Computed values

compound; space group; system; method; remark; surface energy [J/m²]
trigonal Co6 Ni1 Pd1 (112̄0); P3m1; 5.0 Å film; r2SCAN+rVV10; doubtful: it includes the strain energy of another functional's geometry; 2.53
tetragonal Au1 Ni1 (001); P4/nmm; 20.8 Å film; optPBE-vdW; doubtful: it includes the strain energy of another functional's geometry; 0.91
cubic Rh1 Sn1 Zn1 (110); F4̄3m; 10.7 Å film; LDA; doubtful: it includes the strain energy of another functional's geometry; 1.24
orthorhombic Cu1 Ge1 Ta1 (001); Pnma; 11.1 Å film; r2SCAN; -; 2.04
In2GaAlS6; C2/c; (110) surface, 8.3 Å film; PET-OMAD-S (machine-learned potential); -; 0.49
Pd4Ag5; I4/mmm; (001) surface, 6.0 Å film; r2SCAN; -; 1.36
CdHg2Zn2Se5; R3m; (11-20) surface, 8.4 Å film; PBEsol; -; 0.24
orthorhombic Ge1 Ni5 (100); Cmmm; 7.1 Å film; HSE06; doubtful: it includes the strain energy of another functional's geometry; 1.78
tetragonal La1 Pt3 Sb1 (100); I4mm; 8.3 Å film; PET-OMat-S (machine-learned potential); -; 0.73
tetragonal K1 Se2 Tl1 (101); I4/mcm; 13.2 Å film; WC; doubtful: it includes the strain energy of another functional's geometry; 0.35
Y5PdCu4; P4/mmm; (110) surface, 7.3 Å film; PBEsol; -; 1.24
monoclinic Fe2 Ni5 (001); C2/c; 12.7 Å film; LDA; doubtful: it includes the strain energy of another functional's geometry; 3.28
orthorhombic C1 N1 Nb2 (100); Imm2; 6.0 Å film; MACE-MPA-0 (machine-learned potential); -; 2.11
monoclinic Al1 Cd1 Cu1 S3 (010); Cm; 5.7 Å film; HSE06; -; 0.49
rhombohedral At5 K4 Na1 (112̄0); R3̄m; 7.5 Å film; HSE06; -; 0.17
trigonal Co2 In3 (0001); P3̄m1; 10.5 Å film; r2SCAN; -; 1.13